We ran r2SCAN on full-Heusler ScNi2Sn and found that its interband ε2 (3 eV) is 12 and its interband ε2 (5 eV) is 12.
When SrCa2AlO (space group P4/mmm, No. 123) is calculated with r2SCAN, the interband ε2 (0.5 eV) is 5.3, the interband ε2 (0.75 eV) is 3.1, the interband ε2 (1 eV) is 4.5, the interband ε2 (1.25 eV) is 4.3, the interband ε2 (1.5 eV) is 5.0 and the interband ε2 (2 eV) is 9.4.
We ran r2SCAN on Hf2RhSi2 (space group P4/mbm, No. 127) and found that its interband ε2 (3 eV) is 20 and its interband ε2 (5 eV) is 11.
When ScHfGa3 (space group Cmcm) is calculated with r2SCAN, the interband ε2 (3 eV) is 16 and the interband ε2 (5 eV) is 13.
We ran r2SCAN on LaAu2Sn3 (space group C2/m, No. 12) and found that its interband ε2 (3 eV) is 15 and its interband ε2 (5 eV) is 6.0.
We ran r2SCAN on CsCl-type MnHg and found that its interband ε2 (3 eV) is 18 and its interband ε2 (5 eV) is 7.1.
We ran r2SCAN on SrAu2Si2 (space group I4/mmm, No. 139) and found that its interband ε2 (0.5 eV) is 30, its interband ε2 (0.75 eV) is 22, its interband ε2 (1 eV) is 24, its interband ε2 (1.25 eV) is 26, its interband ε2 (1.5 eV) is 14 and its interband ε2 (2 eV) is 8.7.
When Fe9Co7 (space group Pm-3m, No. 221) is calculated with r2SCAN, the interband ε2 (0.5 eV) is 11, the interband ε2 (0.75 eV) is 14, the interband ε2 (1 eV) is 37, the interband ε2 (1.25 eV) is 18, the interband ε2 (1.5 eV) is 19 and the interband ε2 (2 eV) is 19.
We ran r2SCAN+rVV10 on CaLaTe2 (space group R-3m) and found that its interband ε2 (3 eV) is 3.3 and its interband ε2 (5 eV) is 7.6.
When Zr2AuAl (space group P4/mmm, No. 123) is calculated with r2SCAN, the interband ε2 (3 eV) is 14 and the interband ε2 (5 eV) is 8.8.
When NiP (space group Cmc2_1, No. 36) is calculated with r2SCAN, the interband ε2 (3 eV) is 14 and the interband ε2 (5 eV) is 12.
We ran r2SCAN+rVV10 on Ba6RhAu (space group C2/m, No. 12) and found that its interband ε2 (3 eV) is 6.0 and its interband ε2 (5 eV) is 2.2.
When Hf2ZrNi2 (space group P4/mbm) is calculated with r2SCAN, the interband ε2 (0.5 eV) is 82, the interband ε2 (0.75 eV) is 67, the interband ε2 (1 eV) is 59, the interband ε2 (1.25 eV) is 47, the interband ε2 (1.5 eV) is 31 and the interband ε2 (2 eV) is 20.
We ran r2SCAN on MgAu4Zn2In (space group R-3m, No. 166) and found that its interband ε2 (3 eV) is 5.2 and its interband ε2 (5 eV) is 2.8.
We ran r2SCAN on Pt2AuZn8 (space group Immm, No. 71) and found that its interband ε2 (0.5 eV) is 73, its interband ε2 (0.75 eV) is 60, its interband ε2 (1 eV) is 48, its interband ε2 (1.25 eV) is 32, its interband ε2 (1.5 eV) is 26 and its interband ε2 (2 eV) is 14.
We ran r2SCAN on IrNb3Te6 (space group P6_322, No. 182) and found that its interband ε2 (0.5 eV) is 26, its interband ε2 (0.75 eV) is 18, its interband ε2 (1 eV) is 19, its interband ε2 (1.25 eV) is 16, its interband ε2 (1.5 eV) is 20 and its interband ε2 (2 eV) is 11.
When FePdAgAu (space group P4mm, No. 99) is calculated with r2SCAN, the interband ε2 (3 eV) is 11 and the interband ε2 (5 eV) is 5.0.
When YbSn (space group P4/mmm) is calculated with r2SCAN, the interband ε2 (0.5 eV) is 50, the interband ε2 (0.75 eV) is 50, the interband ε2 (1 eV) is 53, the interband ε2 (1.25 eV) is 24, the interband ε2 (1.5 eV) is 17 and the interband ε2 (2 eV) is 13.
We ran r2SCAN on Y2MgPt4Ga3 (space group P-4m2, No. 115) and found that its interband ε2 (3 eV) is 7.8 and its interband ε2 (5 eV) is 6.8.
When CuMg6CoO8 (space group P4/mmm, No. 123) is calculated with r2SCAN+U, the interband ε2 (3 eV) is 0.19 and the interband ε2 (5 eV) is 0.66.
We ran r2SCAN on Y6Si2Se3S (space group C2/m) and found that its interband ε2 (3 eV) is 6.8 and its interband ε2 (5 eV) is 6.6.
We ran r2SCAN on Pa2Pt4BeSi3 (space group P-4m2, No. 115) and found that its interband ε2 (0.5 eV) is 34, its interband ε2 (0.75 eV) is 30, its interband ε2 (1 eV) is 27, its interband ε2 (1.25 eV) is 35, its interband ε2 (1.5 eV) is 30 and its interband ε2 (2 eV) is 25.
We ran r2SCAN on Ba3In2Ge2 (space group Immm) and found that its interband ε2 (0.5 eV) is 7.5, its interband ε2 (0.75 eV) is 8.9, its interband ε2 (1 eV) is 12, its interband ε2 (1.25 eV) is 13, its interband ε2 (1.5 eV) is 12 and its interband ε2 (2 eV) is 15.
When ScZrFeIr (space group F-43m, No. 216) is calculated with r2SCAN, the interband ε2 (0.5 eV) is 47, the interband ε2 (0.75 eV) is 43, the interband ε2 (1 eV) is 32, the interband ε2 (1.25 eV) is 23, the interband ε2 (1.5 eV) is 22 and the interband ε2 (2 eV) is 21.